First-principles data

- Li (Fm-3m), (110) surface, 10.7 Å film: r2SCAN workfunction 2.92 eV [lab value: Li (phase not stated): work function 2.9 eV (polycrystal, flagged as not well substantiated, field emission)]